DFT results

Crystal, Case, Method, Remark, Enthalpy relative to the separated reactants at 298 K [kJ/mol]
the reactant complex of the gas-phase ligand exchange Sc(MeCp)3 + AlH3 → ScH(MeCp)2 + AlH2(MeCp), singlet, PBE0-D3(BJ)//ωB97X-D3(BJ), not checked against measurements, -81.9
reactant-side complex along the gas-phase abstraction path from NbF5 + SiCl3 to NbF4 + SiCl3F, spin doublet, r2SCAN-D4//ωB97X-D3(BJ), not checked against measurements, -18.1
reactant complex of the gas-phase abstraction Mo((CH3)3CN)2(N(CH3)2)2 + H → Mo(CH3C(CH2)(CH3)N)((CH3)3CN)(N(CH3)2)2 + H2, spin doublet, PW6B95-D3(BJ)//ωB97X-D3(BJ), not checked against measurements, -48.5
intermediate in the gas-phase formation of RuHCl(CO)3 and AlH2Cl from RuCl2(CO)3 and AlH3 via ligand exchange, "singlet state, after bond formation but before bond cleavage", PW6B95-D3(BJ)//ωB97X-D3(BJ), not checked against measurements, -242.8
CH3CH2SH···Si(O)(OSiH3)3 reactant complex on the gas-phase pathway to CH2CH2SH + Si(OH)(OSiH3)3, "doublet; second reactant: a molecular model of a non-bridging oxygen, which is an Si-O radical; surface modeled: silica", r2SCAN-D4//ωB97X-D3(BJ), not checked against measurements, -84.0
the reactant complex of the gas-phase oxidative addition Rh(acac)(CO) + CH3OH → RhH(CH3O)(acac)(CO), singlet; acac: acetylacetonate, PBE0-D3(BJ)//ωB97X-D3(BJ), not checked against measurements, -106.2
complex of MoH(O)2I with Al(CH3)2I formed when MoO2I2 and AlH(CH3)2 exchange ligands in the gas phase, in the singlet electronic state, PBE0-D3(BJ)//ωB97X-D3(BJ), not checked against measurements, -167.1
reactant complex (RC) for Si(CH3)3(OCH3) + Si(OH)(NH2)3 → Si(CH3)3(OSi(NH2)3) + CH3OH (gas phase), singlet; second reactant: a molecular model of a silanol on nitride; surface modeled: silicon nitride, PW6B95-D3(BJ)//ωB97X-D3(BJ), not checked against measurements, -28.1
the product complex of the gas-phase reaction Si(CH3)3(OCH3) + Si(OH)(NH2)3 → Si(CH3)3(OSi(NH2)3) + CH3OH, singlet; second reactant: a molecular model of a silanol on nitride; surface modeled: silicon nitride, ωB97M-V//ωB97X-D3(BJ), not checked against measurements, -52.1
the reactant complex of the gas-phase oxidative addition RhCl(CO)2 + SiH2Cl2 → Rh(SiH2Cl)Cl2(CO)2, singlet, ωB97M-V//ωB97X-D3(BJ), not checked against measurements, -81.4
encounter complex for gas-phase conversion of IrH(CO)4 and AlCl3 into IrCl(CO)4 and AlHCl2 by ligand exchange, in the singlet electronic state, r2SCAN-D4//ωB97X-D3(BJ), not checked against measurements, -54.2
exit-channel complex of the gas-phase WCl5 + SiH3 → WCl4 + SiH3Cl abstraction, triplet electronic state, PBE0-D3(BJ)//ωB97X-D3(BJ), not checked against measurements; strong spin-orbit coupling is left out, -214.2
intermediate in the gas-phase formation of MoClF4 and AlCl2F from MoF5 and AlCl3 via ligand exchange, "doublet, with both the old and the new bonds", PW6B95-D3(BJ)//ωB97X-D3(BJ) (ωB97X-V for some structures), not checked against measurements, -148.3
reactant complex of the gas-phase abstraction Cu(acac)2 + OH → Cu(CH3C(O)CHC(CH2)O)(acac) + H2O, triplet; acac: acetylacetonate, PBE0-D3(BJ)//ωB97X-D3(BJ), not checked against measurements, -50.5
the product complex of the gas-phase protolysis Ir(Me-amd)(CO)2 + N2H4 → Ir(NH2NH)(CO)2 + HMe-amd, "singlet; HMe-amd: N,N'-dimethylacetamidine, Me-amd: N,N'-dimethylacetamidinate", r2SCAN-D4//ωB97X-D3(BJ), not checked against measurements, -32.5
intermediate in the gas-phase formation of Rh(CH3)Cl2 and Al(CH3)2Cl from RhCl3 and Al(CH3)3 via ligand exchange, "singlet, both breaking and forming bonds present, off the reaction path", PBE0-D3(BJ)//ωB97X-D3(BJ), not checked against measurements; a ground state's spin is unsure, -191.4
encounter complex for gas-phase conversion of WCl5 and SiH(CH3)3 into WHCl4 and SiCl(CH3)3 by ligand exchange, spin doublet, r2SCAN-D4//ωB97X-D3(BJ), not checked against measurements; strong spin-orbit coupling is left out, -42.1
reactant complex of the gas-phase reaction Mo(cyclo[CH2CHCHCHCHCHCH])(CO)2 + C6H5OH → MoH(cyclo[CH2CHCHCHCHCHCH])(OC6H5)(CO)2, "singlet; second reactant: a molecular model of a phenolic hydroxyl; surface modeled: an oxidised carbon mask, or a resist", PW6B95-D3(BJ)//ωB97X-D3(BJ), not checked against measurements, -80.0
reactant complex of the gas-phase oxidative addition Rh(C2H4)Cp + CH3CH2I → Rh(C2H4)(C2H5)CpI, in the singlet electronic state, PBE0-D3(BJ)//ωB97X-D3(BJ), not checked against measurements, -99.2
complex of Rh(CH3)(PF3)2 with Al(CH3)2Cl formed when RhCl(PF3)2 and Al(CH3)3 exchange ligands in the gas phase, in the singlet electronic state, ωB97M-V//ωB97X-D3(BJ), not checked against measurements, -184.4
the reactant complex of the gas-phase protolysis Al(CH3)2Cl + HCOOH → Al(HCOO)(CH3)Cl + CH4, singlet, ωB97M-V//ωB97X-D3(BJ), not checked against measurements, -111.6
intermediate of the gas-phase reaction WCl5 + Si(NH2)4 → W(NHSi(NH2)3)Cl4 + HCl, "doublet, whose only reacting bonds are the old H-N and the new W-N; second reactant: a molecular model of an amino group; surface modeled: silicon nitride", r2SCAN-D4//ωB97X-D3(BJ) (ωB97X-V for some structures), not checked against measurements; strong spin-orbit coupling is left out, -42.3
reactant complex of the gas-phase abstraction CuI + H → Cu + HI, spin doublet, PW6B95-D3(BJ)//ωB97X-D3(BJ), not checked against measurements, -119.8
reactant complex of the gas-phase protolysis Rh(acac)3 + HCl → Rh(acac)2Cl + Hacac, "singlet; Hacac: acetylacetone (enol), acac: acetylacetonate", r2SCAN-D4//ωB97X-D3(BJ), not checked against measurements, -36.6